Simulation summary

Calculations on a (001) slab of Pd2Co (C2/m) (11.9 Å thick film) with PBEsol yield a calculated band gap of 0.00 eV. With LDA, we obtain for the (100) surface of Rb2PdSe2 (Immm) (5.7 Å film) a calculated band gap of 0.00 eV. Calculations on Sr4Po3S (Pm-3m) with SG4 yield a calculated band gap of 1.60 eV. Calculations on a (11-20) slab of AlW2 (t_film ≈ 13 Å, surface ∥ parent {110}_cubic, outermost Al → Ge) with PBEsol yield a calculated band gap of 0.00 eV. With r2SCAN, we obtain for CoWGe (P-62m) a calculated band gap of 0.00 eV. With r2SCAN, we obtain for Mg2Hg2CdS4Se (Imm2) a calculated band gap of 0.00 eV. With r2SCAN, we obtain for GaCo4 (I4/m) a calculated band gap of 0.00 eV. With HISS, we obtain for a (001) film of Au2Ga5 (about 10 Å thick (on the ordered crystal's own axes), with Hg for the outermost Au) a calculated band gap of 0.00 eV. Calculations on CaNi2Ga2 (Fmmm) with HSE12 yield a calculated band gap of 0.00 eV. Calculations on a (010) slab of Ga2In3P4Sb (Cm) (4.1 Å thick film) with r2SCAN+D3(BJ)-ATM yield a calculated band gap of 2.01 eV. With HSE06, we obtain for a (001) slab of Y2SiSe (I4_1/amd) (8.6 Å thick film) a calculated band gap of 0.00 eV. Calculations on a (100) slab of Ag2Au4Pd5 (P-1) (14.3 Å thick film) with HSEsol yield a calculated band gap of 0.00 eV. With GAM, we obtain for Ga5PAs3Sb (R3m) a calculated band gap of 0.00 eV. With HSE12, we obtain for Sb3Te2 (R-3m) a calculated band gap of 0.00 eV. With HSE06, we obtain for orthorhombic dysprosium orthoaluminate a calculated band gap of 6.06 eV. Calculations on GaIn4Zn4Ge3 (P1) with HSE06 yield a calculated band gap of 0.00 eV.